{"compound": "bare Si0.5Ge0.5(100), with buckled dimers (p(2×2))", "system": "O atom (bonded to 2 Si of the surface) of reacted RuO4 (split into ORu (on Ge and Si), 2 × O (on Ge and Si) and O (on Si)), coverage 0.82 per nm²", "method": "r²SCAN on r²SCAN+rVV10 geometries", "remark": "one random arrangement of the alloy; other products may be lower", "Bader charge of O (ground state) [e]": -1.64, "Bader charge of O (with the core hole, counting its charge) [e]": -0.99, "adsorbate's gain of Bader electrons with the core hole (which overstates the charge transfer)": 0.27}
{"compound": "clean monoclinic HfO₂(001) surface", "system": "O atom (in C5HF6O2; bonded to C, and to Hf of the surface) of reacted hexafluoroacetylacetone (enol) (split into C5HF6O2 (on Hf and O) and H (on O)), coverage 0.95 per nm²", "method": "r²SCAN on r²SCAN+rVV10 geometries", "remark": "the surface is metastable, as it has a lower form; other products may be lower", "Bader charge of O (ground state) [e]": -1.23, "Bader charge of O (with the core hole, counting its charge) [e]": -0.72, "adsorbate's gain of Bader electrons with the core hole (which overstates the charge transfer)": 0.26}
{"compound": "monoclinic ZrO₂(010) sandwiched between TiN(001) electrodes with an excess of 5.5 O atoms/nm²", "system": "added O atom (bonded to 1 Ti at 1.75 Å and 2 Zr at 2.30 to 2.38 Å; 2.5 Å into the monoclinic ZrO2(010) from the electrode's outer plane) at interstitial O (2.5 Å into the monoclinic ZrO2(010) from the electrode's outer plane) in a stack", "method": "r2SCAN", "remark": "one small model of the interface; includes a wider rearrangement of the stack; atoms move off their sites", "Bader charge of O (ground state) [e]": -1.12, "gain of electrons on the atom with a core hole (in the bands within about 1 eV of the Fermi level)": 0.00}
{"compound": "α-cristobalite SiO₂(101) slab with single (Q3) silanols at a coverage of 4.9 nm⁻²", "system": "O atom (in Cl2HOV; bonded to H and V; donating an H bond to O) of the adsorbed product of the step O-VCl3* + H2O → O-VCl2(OH)* + HCl (earlier: VCl4 binds at O-H and loses Cl as HCl), coverage 0.61 per nm²", "method": "r²SCAN on r²SCAN+rVV10 geometries", "remark": "the product may have lower forms", "Bader charge of O (ground state) [e]": -1.12, "Bader charge of O (with the core hole, counting its charge) [e]": -0.74, "adsorbate's gain of Bader electrons with the core hole (which overstates the charge transfer)": 0.21}
{"compound": "bare h-La₂O₃(0001)", "system": "surface O atom (bonded to Mo of the adsorbate; 3.6 Å above the adsorbate-free surface's top heavy atom) beside reacted MoF6 (split into F5MoO (with O from the slab, on La) and F (on La)), coverage 0.83 per nm²", "method": "r²SCAN on r²SCAN+rVV10 geometries", "remark": "other products may be lower; a little less sure, as it converged slowly", "Bader charge of O (with the core hole, counting its charge) [e]": -0.46}
{"compound": "fully H-covered 4H-SiC(000-1) (one adatom on each surface C site)", "system": "O atom (in HO2; bonded to H and O) of reacted O2 (turned into HO2 (with H from the slab, on C)), coverage 1.02 per nm²", "method": "r²SCAN on r²SCAN+rVV10 geometries", "remark": "other products may be lower", "Bader charge of O (ground state) [e]": -0.70}
{"compound": "zinc-blende ZnS(110) with mixed molecular and dissociated H₂S, one per top Zn, one third as SH and H", "system": "O atom (bonded to Mo; accepting an H bond from S; one of 2 alike) of intact adsorbed MoO2Cl2, coverage 0.82 per nm²", "method": "r²SCAN on r²SCAN+rVV10 geometries", "remark": "the surface is metastable, as it has a lower form; less sure, as electrons probably drifted into a level that the hole pulls down", "Bader charge of O (with the core hole, counting its charge) [e]": -0.58, "adsorbate's gain of Bader electrons with the core hole (which overstates the charge transfer)": 0.27}
{"compound": "HfZrO₄", "space_group": "Pc, monoclinic", "system": "La–Sc complex (La_Zr–Sc_Hf), polar orthorhombic phase, Hf and Zr in alternate (001) planes, charge 0", "method": "r2SCAN", "Bader charge of O (one atom 1.4 Å from the defect's centre) [e]": -0.74, "Bader charge of O (one atom 2.1 Å from the defect's centre) [e]": -1.32, "Bader charge of O (one atom 2.2 Å from the defect's centre) [e]": -1.31, "Bader charge of O (one atom 2.6 Å from the defect's centre) [e]": -1.34, "Bader charge of O (one atom 2.7 Å from the defect's centre, the lower in value of 2 sorts there) [e]": -1.32, "Bader charge of O (one atom 2.7 Å from the defect's centre, the higher in value of 2 sorts there) [e]": -0.76}
{"compound": "Cu(111) (clean surface)", "system": "O atom (bonded to C; one of 3 alike) of intact adsorbed tricarbonyl(1,3-cyclohexadiene)ruthenium, coverage 1.14 per nm²", "method": "r²SCAN on r²SCAN+rVV10 geometries", "remark": "partly dissociated, with a bond stretched by over 18%; at best metastable, as a reacted form is lower", "Bader charge of O (ground state) [e]": -1.16, "Bader charge of O (with the core hole, counting its charge) [e]": -0.75, "adsorbate's gain of Bader electrons with the core hole (which overstates the charge transfer)": 0.85, "range of the initial-state O 1s shifts over the like atoms (highest less lowest) [eV]": 0.30}
{"compound": "hydroxyl-terminated α-Al₂O₃(0001) at a bridging OH coverage of 15.3 nm⁻²", "system": "surface O atom (bonded to H and 2 Al, and to Al of the adsorbate; donating 2 H bonds to O; 0.1 Å above the adsorbate-free surface's top heavy atom) beside the adsorbed product of the step O-AlMe(OiPr)* + H2O2 → O-Al(OMe)(OiPr)* + H2O (earlier: AlMe2(OiPr) monomer binds at O-H and loses Me as CH4), coverage 0.73 per nm²", "method": "r²SCAN on r²SCAN+rVV10 geometries", "remark": "the product may have lower forms", "Bader charge of O (ground state) [e]": -1.56, "Bader charge of O (with the core hole, counting its charge) [e]": -0.95}
{"compound": "bare, unpassivated (101) surface of the anatase polymorph of TiO₂", "system": "O atom (bonded to C) of intact adsorbed CoCp(CO)2, coverage 0.86 per nm²", "method": "r²SCAN on r²SCAN+rVV10 geometries", "Bader charge of O (ground state) [e]": -1.14, "Bader charge of O (with the core hole, counting its charge) [e]": -0.67, "adsorbate's gain of Bader electrons with the core hole (which overstates the charge transfer)": 0.08}
{"compound": "Ru(0001) (clean surface)", "system": "O atom (bonded to H and C, and to Ru of the surface) of intact adsorbed tBuOH, coverage 0.99 per nm²", "method": "r²SCAN on r²SCAN+rVV10 geometries", "Bader charge of O (ground state) [e]": -1.18, "Bader charge of O (with the core hole, counting its charge) [e]": -0.84, "adsorbate's gain of Bader electrons with the core hole (which overstates the charge transfer)": 0.45}
{"compound": "β-Ga2O3", "space_group": "C2/m", "system": "N on O's site next to interstitial Li, charge 0, on the O site with 4 Ga at 1.87 to 2.07 Å", "method": "r2SCAN", "Bader charge of O (one atom 2.8 Å from the defect's centre) [e]": -1.31, "Bader charge of Ga (one atom 3.0 Å from the defect's centre) [e]": 1.87, "Bader charge of Ga (one atom 3.2 Å from the defect's centre) [e]": 1.89, "Bader charge of O (one atom 3.3 Å from the defect's centre) [e]": -1.35, "Bader charge of O (one atom 3.5 Å from the defect's centre) [e]": -1.30, "Bader charge of Ga (one atom 3.5 Å from the defect's centre) [e]": 1.83}
{"compound": "monoclinic ZrO₂", "system": "Si–Y complex (Si_Zr–Y_Zr), charge -1", "method": "r2SCAN", "Bader charge of O (one atom 0.5 Å from the defect's centre) [e]": -1.51, "Bader charge of Zr (one atom 2.5 Å from the defect's centre) [e]": 2.63, "Bader charge of O (one atom 2.6 Å from the defect's centre) [e]": -1.31, "Bader charge of O (one atom 2.7 Å from the defect's centre, the lower in value of 2 sorts there) [e]": -1.50, "Bader charge of O (one atom 2.7 Å from the defect's centre, the higher in value of 2 sorts there) [e]": -1.37, "Bader charge of O (one atom 2.9 Å from the defect's centre, the lower in value of 2 sorts there) [e]": -1.47}
{"compound": "OH/H-terminated Ge(100)-(2×1) (one of each per dimer, all OH on the same side of the dimer row)", "system": "surface O atom (bonded to Ge, and to Zr of the adsorbate; level with the adsorbate-free surface's top heavy atom) beside the adsorbed product of the step O-H* + ZrCp(NMe2)3 → O-Zr(C5H5)(NMe2)2* + HNMe2, coverage 0.78 per nm²", "method": "r²SCAN on r²SCAN+rVV10 geometries", "remark": "the product may have lower forms", "Bader charge of O (ground state) [e]": -1.27, "Bader charge of O (with the core hole, counting its charge) [e]": -0.78}
{"compound": "TiN(001)/a-SiO₂/TiN(001) MIM structure with 1.7 added oxygen atoms per nm²", "system": "O atom (bonded to 1 Si at 1.61 Å and 1 Ti at 1.96 Å with an angle of 130°; 2.4 Å from the defect's centre; 2.0 Å into the amorphous SiO2 from the electrode's outer plane) at an O vacancy (2.0 Å into the amorphous SiO2 from the electrode's outer plane) in a stack", "method": "r2SCAN", "remark": "one small model of the interface", "Bader charge of O (ground state) [e]": -1.49, "gain of electrons on the atom with a core hole (in the bands within about 1 eV of the Fermi level)": -0.02}